First-principles data

crystal; space group; method; remark; net magnetization [μ_B/atom]
Tl3Pd11Gd2; Pmmm; r²SCAN; -; 0.89
Tl3BS3; P2_1/m; r2SCAN+rVV10; -; 0.00
Ba2Sn; Pnma; r2SCAN+rVV10; -; 0.00
CsCo2As2; I4/mmm; r2SCAN+rVV10; -; 0.00
CrNa2O3; Cmc2_1; r²SCAN; the magnetic order is undecided; 0.33
CoMo4O8H2; C2; r2SCAN+U; -; 0.00
MnNaF4; C2/c; HSE; -; 0.00
FeHgCsF6; F-43m; r2SCAN+U; -; 0.00
Na2BeCl4; P21/m; GGA-PBE; -; 0.00
Pd3Sr2O4Cl2; I4/mmm; r²SCAN; -; 0.03
CsPdIO5; Imma; r2SCAN+rVV10; -; 0.00
Fe2O2Cl; C2/m; r2SCAN+U; -; 0.00
lutetium tungstate (Lu2W3O12); P-4; GGA-PBE; -; 0.00
Li2MgNi4O8; C2/m; r²SCAN; the magnetic order is undecided; 0.27
YCu4AuS4; C2/c; GGA-PBE; -; 0.00
Lu2RbBr7; P2_1/m; GGA-PBE; -; 0.00